{"compound": "extra O atom at an interstitial site near the amorphous Al2O3/amorphous InGa3Zn2O8 interface", "system": "2.4 Å into the amorphous Al2O3 from interface 1, bonded to 3 Al + 1 O at charge 0, bonded to 4 Al at charge -2", "method": "r2SCAN", "remark": "one site in one model; shallow levels aren't counted", "thermodynamically stable charge state with EF at the valence band maximum of amorphous InGa3Zn2O8 [e]": 0.00, "stable charge state at the CBM of amorphous InGa3Zn2O8 [e]": -2}
{"compound": "interstitial O near the interface of amorphous HfO2 on amorphous InGa3Zn2O8", "system": "1.0 Å into the amorphous InGa3Zn2O8 from interface 2, bonded to 1 Hf + 1 In + 2 O at charge +2, bonded to 2 Hf + 1 In at charge -2", "method": "TASK", "remark": "one site in one model; shallow levels aren't counted; the defect moves or rebonds away from this site", "thermodynamically stable charge state with EF at the valence band maximum of amorphous InGa3Zn2O8 [e]": 1, "stable charge state at the CBM of amorphous InGa3Zn2O8 [e]": -2}